Calculated properties

| Formula | Symmetry | Case | Theory | Result |
|---|---|---|---|---|
| Li₂MgSe₄Si | Pmn2₁, orthorhombic | - | HSE06 | wavenumber of the lowest-lying optical phonon at the Brillouin zone centre (negative if imaginary) 52.39 cm^-1 |
| BaRuPb2O6 | R-3 | - | r²SCAN | wavenumber of the lowest-lying optical phonon at the Brillouin zone centre (negative if imaginary) 70.65 cm^-1 |
| Y6Pd2LiZn3 | I4mm | - | r²SCAN | wavenumber of the lowest-lying optical phonon at the Brillouin zone centre (negative if imaginary) 50.92 cm^-1 |
| Mg₂NSb | R3̄m, rhombohedral | - | PET-OMat-S (machine-learned potential) | wavenumber of the lowest-lying optical phonon at the Brillouin zone centre (negative if imaginary) 79.63 cm^-1 |
| Cu₃PSe₄ (copper selenophosphate) | P4̄3m, cubic | - | r²SCAN | wavenumber of the lowest-lying optical phonon at the Brillouin zone centre (negative if imaginary) 58.26 cm^-1 |
| AsBGaSb | P3m1, trigonal | - | r²SCAN | wavenumber of the lowest-lying optical phonon at the Brillouin zone centre (negative if imaginary) 36.70 cm^-1 |
| NiPTi | P6₃/mmc, hexagonal | - | PBEsol | wavenumber of the lowest-lying optical phonon at the Brillouin zone centre (negative if imaginary) 103.5 cm^-1; phonon-limited basal-plane resistivity at room temperature 84.30 uOhm cm; c-axis ρ_e-ph at room temperature 59.44 uOhm cm; total EPC strength λ 0.971; electron mean free path λ (300 K) 1.800 nm |
| LaInSi2 | P-3m1 | -4.5% biaxial strain in the (11-20) plane | PBEsol | wavenumber of the lowest-lying optical phonon at the Brillouin zone centre (negative if imaginary) 63.23 cm^-1 |
| CdMgO₂ | I4̄2d, tetragonal | 12 GPa | r²SCAN | wavenumber of the lowest-lying optical phonon at the Brillouin zone centre (negative if imaginary) 112.6 cm^-1; mean clamped-ion dielectric constant 4.020; n_avg (long-wavelength limit, mean over directions) 2.005; linear birefringence (e-ray index minus o-ray index) 0.016 |
| Cd4HgTe5 | Imm2 | - | Stillinger-Weber (force field) | wavenumber of the lowest-lying optical phonon at the Brillouin zone centre (negative if imaginary) 39.80 cm^-1 |
| CMgNiRh₂ | P4/mmm, tetragonal | - | HISS | wavenumber of the lowest-lying optical phonon at the Brillouin zone centre (negative if imaginary) 133.7 cm^-1 |
| Sc2B | P-3m1 | on the lattice of Sc2C | HSE06+D3(BJ) | wavenumber of the lowest-lying optical phonon at the Brillouin zone centre (negative if imaginary) 176.2 cm^-1 |